Calculated properties

* single Rh adatom at an A step (with a square microfacet) of Ni(111): RPBE shortest distance to an Ni atom at the bottom of the step 2.46 Å, Bader charge at the foot of the step -0.18 e, Hirshfeld local magnetic moment magnitude at the bottom of the step 1.09 Bohr magnetons